Calculated properties

When trigonal TiCdTeO6 [P312] is calculated with DFT-PBEsol, the heat of formation is -1.78 eV atom⁻¹.

We ran MACE-MPA-0 (machine-learned potential) on orthorhombic Nb2Zr2CB3 [Cmmm] and found that its heat of formation is -0.58 eV atom⁻¹.

We ran DFT (r2SCAN) on orthorhombic ZnRbKSe2 [Ima2] and found that its heat of formation is -1.23 eV atom⁻¹.

We ran DFT (r2SCAN) on tetragonal BiCa4S2I [I4/mmm] and found that its heat of formation is -1.78 eV atom⁻¹.

When tetragonal PtTa2 [I4/mmm] is calculated with PET-OMat-S (machine-learned potential), the heat of formation is -0.44 eV atom⁻¹.

We ran PET-OMAD-S (machine-learned potential) on half-Heusler RhScTe and found that its heat of formation is -1.09 eV atom⁻¹.

We ran mBEEF on rhombohedral Zn3SnSe3Te [R3m] (remark: doubtful: it includes the strain energy of another functional's geometry) and found that its heat of formation is -0.48 eV atom⁻¹.

We ran DFT-PBEsol on tetragonal HgAgCuI4 [I-4] and found that its heat of formation is -0.41 eV atom⁻¹.